Within optB88-vdW//rev-vdW-DF2, Ru(cod)(CO)3 adsorbed on Ru(0001) precovered with 7.5 NH per nm² (1.59 nm² cell, cod: 1,5-cyclooctadiene) (remark: the same calculation in rev-vdW-DF2 missed its lab check on clean surfaces; it may split as it lands; the layer has a lower arrangement that the search missed) is found to have a ΔE_ads (negative for stable adsorption) of -2.95 eV.
H2O2 adsorbed on Rh(111) already carrying 11.9 O adatoms per square nanometre (slab area 1.01 × 10⁻¹⁴ cm² per cell) was studied in RPBE//rev-vdW-DF2 (remark: the same calculation in rev-vdW-DF2 missed its lab check on clean surfaces), where its ΔE_ads (negative for stable adsorption) equals -0.04 eV.
SiF4 adsorption on fluorinated bixbyite In2O3(111), bridging F coverage 3.4 nm⁻² (non-dissociative adsorption, θ = 0.56 nm⁻²) was studied in r²SCAN+rVV10 (remark: not checked against measurements; a bond of the surface opens), where its binding energy to the surface (negative if bound) equals -1.17 eV.
GaMe3 adsorbed on α-quartz SiO2(10-10) with 7.6 vicinal silanols per nm² (non-dissociative adsorption, θ = 0.76 nm⁻²) was studied in RPBE-D3//r²SCAN+rVV10 (remark: the same calculation in r2SCAN+rVV10 missed its lab check), where its binding energy to the surface (negative if bound) equals -0.51 eV.
CH4 adsorbed at the bare (110) facet of GaP (non-dissociative adsorption, θ = 0.80 nm⁻²) was studied in r²SCAN+rVV10 (remark: this method missed its lab check), where its binding energy to the surface (negative if bound) equals -0.20 eV.
CH3C(O)CHCCH2 adsorbed on the Al/Cu-terminated (001) surface of η2-CuAl, indexed with b < c < a was studied in r²SCAN+rVV10//rev-vdW-DF2 (remark: the same calculation in rev-vdW-DF2 missed its lab check), where its ΔE_ads (negative for stable adsorption) equals -3.46 eV and its E_f [CH4(g)/H2O(g)/H2(g) reference] equals 4.66 eV.
Si0.5Ge0.5(100) with OH on each dimer's Si and H on its Ge, on alternate sides of the row, with adsorbed Cl2 (non-dissociative adsorption, θ = 0.82 nm⁻²) was studied in ωB97M-V//r²SCAN+rVV10 (remark: not checked against measurements; one random arrangement of the alloy; at best metastable, as a reacted form is lower in r2SCAN+rVV10), where its binding energy to the surface (negative if bound) equals -0.31 eV.
Si(OEt)4 adsorbed on amorphous HfO2 with 6.7 F per nm² (coverage 0.84 per nm², intact) was studied in rev-vdW-DF2//r²SCAN+rVV10 (remark: not checked against measurements; one small patch, and a learned potential made the glass; the surface is metastable, as it has a lower form), where its binding energy to the surface (negative if bound) equals -1.99 eV.
Within optB88-vdW//rev-vdW-DF2, I* on Si-terminated NiSi2(111) with Cl preadsorbed at a coverage of 7.8 nm⁻² (slab area 1.15 × 10⁻¹⁴ cm² per cell) (remark: the same calculation in rev-vdW-DF2 missed its lab check on clean surfaces; the surface itself rearranges; the layer rearranges into a higher form than its reference, and a lower one may exist) is found to have a ΔE_ads (negative for stable adsorption) of -1.04 eV and an adsorption energy difference from the bare surface (positive if weaker) of 1.50 eV.
Within ωB97M-V//r²SCAN+rVV10, SiH2Cl2 adsorbed on Si(111), with one OH on each top Si atom (coverage 0.87 per nm², intact) (remark: not checked against measurements; an idealized termination) is found to have a binding energy to the surface (negative if bound) of -0.48 eV.
Within rev-vdW-DF2//r²SCAN+rVV10, Zr(NEtMe)4 adsorbed on bare wurtzite ZnO(10-10) (coverage 0.54 per nm², intact) (remark: not checked against measurements) is found to have a binding energy to the surface (negative if bound) of -3.31 eV.
CO on Al/Co-terminated CoAl(110) in the presence of preadsorbed oxygen (11.0 × 10¹⁴ atoms/cm²) (slab area 0.91 × 10⁻¹⁴ cm² per cell) was studied in r²SCAN+rVV10//rev-vdW-DF2 (remark: the same calculation in rev-vdW-DF2 missed its lab check on clean surfaces; the surface itself rearranges; the energy of spin polarization is rev-vdW-DF2's; the layer rearranges into a higher form than its reference, and a lower one may exist; the slab's lower magnetic state isn't used), where its ΔE_ads (negative for stable adsorption) equals -2.01 eV.
Within rev-vdW-DF2, the Ir(C2H4)2(acetylacetonato) complex on Ir(211) pre-dosed with 5.5 H per nm² (1.82 nm² cell, acac: acetylacetonate) (remark: this method missed its lab check on clean surfaces) is found to have a ΔE_ads (negative for stable adsorption) of -2.01 eV.
Within optB88-vdW//rev-vdW-DF2, atomic I on Mo3Si(110), Si termination, precovered by 11.8 Si per nm² (slab area 1.35 × 10⁻¹⁴ cm² per cell) (remark: the same calculation in rev-vdW-DF2 missed its lab check on clean surfaces; the surface itself rearranges) is found to have a ΔE_ads (negative for stable adsorption) of -2.45 eV and an adsorption energy difference from the bare surface (positive if weaker) of 0.10 eV.
CO* on Al/Rh-terminated RhAl(110) precovered with 4.0 Al(CH3)/nm² (slab area 1.01 × 10⁻¹⁴ cm² per cell) was studied in optB88-vdW//rev-vdW-DF2 (remark: the same calculation in rev-vdW-DF2 missed its lab check on clean surfaces), where its ΔE_ads (negative for stable adsorption) equals -1.81 eV and its adsorption energy difference from the bare surface (positive if weaker) equals 0.01 eV.
Within vdW-DF2, TSA/clean Ni(111) (non-dissociative adsorption, θ = 1.20 nm⁻²) (remark: the same calculation in r2SCAN+rVV10 missed its lab check; at best metastable, as a reacted form is lower in r2SCAN+rVV10) is found to have a binding energy to the surface (negative if bound) of -0.59 eV.
the AlH(N(CH3)2)2 adsorbate on the aluminum-terminated NiAl (100) surface was studied in RPBE//rev-vdW-DF2 (remark: the same calculation in rev-vdW-DF2 missed its lab check), where its ΔE_ads (negative for stable adsorption) equals -1.95 eV and its formation energy w.r.t. Al(s) + CH4(g) + NH3(g) + H2(g) equals 2.61 eV.
Within RPBE-D3//r²SCAN+rVV10, Ti(NMe2)4 adsorbed on bare GaN(10-10) (non-dissociative adsorption, θ = 1.01 nm⁻²) (remark: not checked against measurements; partly dissociated, with a bond stretched by over 18%) is found to have a binding energy to the surface (negative if bound) of -3.64 eV.
RuCp2 adsorbed on bare β-Si3N4(10-10) (non-dissociative adsorption, θ = 0.76 nm⁻²) was studied in RPBE-D3//r²SCAN+rVV10 (remark: not checked against measurements), where its binding energy to the surface (negative if bound) equals -1.88 eV.
clean alpha-phase Al2O3(1-102) substrate after CF2 adsorption (non-dissociative adsorption, θ = 0.82 nm⁻²) was studied in HSE06-D3//r²SCAN+rVV10 (remark: not checked against measurements; at best metastable, as a reacted form is lower in r2SCAN+rVV10; a bond of the surface opens), where its binding energy to the surface (negative if bound) equals -1.45 eV.
SiBr3N(CH3)2/ZrSi2(021) (c < a < b setting, Si-terminated) was studied in optB88-vdW//rev-vdW-DF2 (remark: the same calculation in rev-vdW-DF2 missed its lab check), where its ΔE_ads (negative for stable adsorption) equals -0.91 eV and its formation energy w.r.t. CH4(g), NH3(g), SiH4(g), HBr(g) and H2(g) equals -1.99 eV.
SF6 adsorbed at the bare (110) facet of In0.5Ga0.5As (non-dissociative adsorption, θ = 0.69 nm⁻²) was studied in rev-vdW-DF2//r²SCAN+rVV10 (remark: the same calculation in r2SCAN+rVV10 missed its lab check; the alloy is an ordered stand-in; at best metastable, as a reacted form is lower in r2SCAN+rVV10), where its binding energy to the surface (negative if bound) equals -0.20 eV.
Within RPBE//rev-vdW-DF2, Co(acac)3 adsorbed on Si-terminated CoSi2(111) precovered with 4.0 CH3 per nm² (1.49 nm² cell, acac: acetylacetonate) (remark: the same calculation in rev-vdW-DF2 missed its lab check on clean surfaces) is found to have a ΔE_ads (negative for stable adsorption) of 0.42 eV.
H2 adsorbed on a MnP-type RhSi(011) slab (axes b < a < c), Si-terminated and precovered with 15.2 H per nm² (slab area 1.58 × 10⁻¹⁴ cm² per cell) was studied in rev-vdW-DF2 (remark: this method missed its lab check on clean surfaces), where its ΔE_ads (negative for stable adsorption) equals -0.06 eV and its adsorption energy difference from the bare surface (positive if weaker) equals -0.01 eV.
WOCl4 on N(CH3)2-precovered (3.2 nm⁻²) Si-terminated tetragonal WSi2(112) (slab area 1.24 × 10⁻¹⁴ cm² per cell) was studied in rev-vdW-DF2 (remark: this method missed its lab check on clean surfaces), where its ΔE_ads (negative for stable adsorption) equals -2.20 eV.
N2 on Mo(110) at an initial Cp coverage of 2.3 nm⁻² (slab area 1.75 × 10⁻¹⁴ cm² per cell) was studied in r²SCAN+rVV10//rev-vdW-DF2 (remark: the same calculation in rev-vdW-DF2 missed its lab check on clean surfaces), where its ΔE_ads (negative for stable adsorption) equals -1.85 eV.
SiH2I2* on Si-terminated IrSi(011) (b < a < c) at a preadsorbed Ir coverage of 19.1 nm⁻² (slab area 1.57 × 10⁻¹⁴ cm² per cell) was studied in rev-vdW-DF2 (remark: this method missed its lab check on clean surfaces; it may split as it lands), where its ΔE_ads (negative for stable adsorption) equals -1.61 eV.
Within HSE06-D3//r²SCAN+rVV10, SiMe3Cl adsorbed on fluorinated anatase TiO2(001), with 4.7 terminal F per nm² (coverage 0.78 per nm², intact) (remark: not checked against measurements; the real surface's reconstruction is left out; at best metastable, as a reacted form is lower in r2SCAN+rVV10) is found to have a binding energy to the surface (negative if bound) of -0.53 eV.
SiH2I2 on Si-precovered (13.7 nm⁻²), Si-terminated NbSi2(10-12) (slab area 1.53 × 10⁻¹⁴ cm² per cell) was studied in r²SCAN+rVV10//rev-vdW-DF2 (remark: the same calculation in rev-vdW-DF2 missed its lab check on clean surfaces; the layer has a lower arrangement that the search missed), where its ΔE_ads (negative for stable adsorption) equals -0.63 eV.
Within r²SCAN+rVV10 in VASP, pyridine adsorbed on bare rutile GeO2(110) (non-dissociative adsorption, θ = 0.93 nm⁻²) (remark: depends on the slab's thickness) is found to have a binding energy to the surface (negative if bound) of -2.01 eV.
MoF6 adsorbed on Si-terminated tetragonal MoSi2(112) precovered with 6.5 Cl per nm² (1.24 nm² cell) was studied in optB88-vdW//rev-vdW-DF2 (remark: the same calculation in rev-vdW-DF2 missed its lab check on clean surfaces; the surface itself rearranges; the layer rearranges into a higher form than its reference, and a lower one may exist; may include a further rebuilding of the surface), where its ΔE_ads (negative for stable adsorption) equals -1.18 eV.
NiCp2 adsorbed on Ni/Si-terminated NiSi(111) precovered with 7.8 Ni per nm² (1.54 nm² cell) was studied in optB88-vdW//rev-vdW-DF2 (remark: the same calculation in rev-vdW-DF2 missed its lab check on clean surfaces; an adsorbate's ring lies on the surface, and has nearly left its metal), where its ΔE_ads (negative for stable adsorption) equals -3.23 eV.